Computed values

ordered Ta0.5Nb0.5W [Pm, no. 6] by revPBE (remark: doubtful: it includes the strain energy of another functional's geometry) -> total-energy difference E − E(ordered P2/m) -4.648 meV per atom